DFT results

HgTl2PbCl4 (space group C2/m), -3% biaxial strain in the (100) plane; r2SCAN meta-GGA; theoretical band gap: 2.12 eV
beta-barium hexafluorozirconate, -1.5% biaxial strain in the (001) plane; r2SCAN meta-GGA; theoretical band gap: 7.18 eV